Computed values

crystal & case & method & remark & result \\
\hline
surface reaction N$_2$H$_4$(ads) → 2 NH$_2$(ads) on Ru(10$\bar{1}$5) with 1.8 preadsorbed Cp ligands per nm² & A = 1.69 nm² & harmonic transition-state theory on optB88-vdW//rev-vdW-DF2 & the same calculation in rev-vdW-DF2 missed its lab check on clean surfaces' barriers & log10 of the forward rate coefficient in s⁻¹ at 200 °C 12.0; log10 of the forward rate coefficient in s⁻¹ at 300 °C 12.2; log10 of the forward rate coefficient in s⁻¹ at 400 °C 12.4; log10 of the reverse rate coefficient in s⁻¹ per surface site at 300 °C, for unit coverages of the reacting species -10.0 \\
reaction MoO2(acac)2* → MoO2(acac)* + acac* on Mo(110) precovered with 14.3 Zn per nm² & 1.75 nm² cell, acac: acetylacetonate & harmonic transition-state theory on r2SCAN+rVV10//rev-vdW-DF2 & the same calculation in rev-vdW-DF2 missed its lab check on clean surfaces' barriers; DFT didn't follow the whole path; may be too fast, as any rise to the separated fragments isn't counted & log10 of the forward rate coefficient in s⁻¹ at 200 °C 2.5; log10 of the forward rate coefficient in s⁻¹ at 300 °C 4.4; log10 of the forward rate coefficient in s⁻¹ at 400 °C 5.8; log10 of the fraction of gas-phase collisions with the surface that lead to reaction at 300 °C 0.0 \\
the reaction CH3CH(CH2)NC(CH3)NC(CH3)CH3* → CH3C(CH3)NC(CH3)NCH(CH2)CH2* + H* on Al-terminated NiAl(100) & - & harmonic transition-state theory on rev-vdW-DF2 & this method missed its lab check on barriers & log10 of the forward rate coefficient in s⁻¹ at 200 °C 2.2; log10 of the forward rate coefficient in s⁻¹ at 300 °C 4.0; log10 of the forward rate coefficient in s⁻¹ at 400 °C 5.3; log10 of the reverse rate coefficient in s⁻¹ per surface site at 300 °C, for unit coverages of the reacting species -1.8 \\
the reaction Rh(Cp)* + O* → Rh* + cyclo[CH(O)CHCHCHCH]* on Rh(100) & - & harmonic transition-state theory on optB88-vdW//rev-vdW-DF2 & the same calculation in rev-vdW-DF2 missed its lab check on barriers & 200 °C forward rate constant per site at unit coverages, log10(k/s⁻¹) -7.6; 300 °C forward rate constant per site at unit coverages, log10(k/s⁻¹) -4.3; 400 °C forward rate constant per site at unit coverages, log10(k/s⁻¹) -2.0; log10 of the reverse rate coefficient in s⁻¹ per surface site at 300 °C, for unit coverages of the reacting species 1.2 \\
reaction SiIOCH(CH$_2$N(CH$_3$)$_2$)(CH$_3$)* → SiOCH(CH$_2$N(CH$_3$)$_2$)(CH$_3$)* + I* on Ni/Si-terminated NiSi(010) (axes b < a < c) & - & harmonic transition-state theory on optB88-vdW//rev-vdW-DF2 & the same calculation in rev-vdW-DF2 missed its lab check on barriers & log10 of the forward rate coefficient in s⁻¹ at 200 °C 10.2; log10 of the forward rate coefficient in s⁻¹ at 300 °C 10.6; log10 of the forward rate coefficient in s⁻¹ at 400 °C 11.0; log10 of the reverse rate coefficient in s⁻¹ per surface site at 300 °C, for unit coverages of the reacting species 9.3 \\
NH$_2$NH* dissociation into NH$_2$* and NH* on Ir(100) & - & harmonic transition-state theory on RPBE//rev-vdW-DF2 & - & log10 of the forward rate coefficient in s⁻¹ at 200 °C 10.5; log10 of the forward rate coefficient in s⁻¹ at 300 °C 11.0; log10 of the forward rate coefficient in s⁻¹ at 400 °C 11.4; log10 of the reverse rate coefficient in s⁻¹ per surface site at 300 °C, for unit coverages of the reacting species -3.0 \\
loss of one H atom from adsorbed CH$_3$C(O)CHC(CH$_2$)O to the Al/Ru-terminated RuAl(110) surface, leaving CH$_2$C(O)CHC(CH$_2$)O* and H* & - & harmonic transition-state theory on optB88-vdW//rev-vdW-DF2 & the same calculation in rev-vdW-DF2 missed its lab check on barriers & log10 of the forward rate coefficient in s⁻¹ at 200 °C 8.6; log10 of the forward rate coefficient in s⁻¹ at 300 °C 9.3; log10 of the forward rate coefficient in s⁻¹ at 400 °C 9.8; log10 of the reverse rate coefficient in s⁻¹ per surface site at 300 °C, for unit coverages of the reacting species 7.8 \\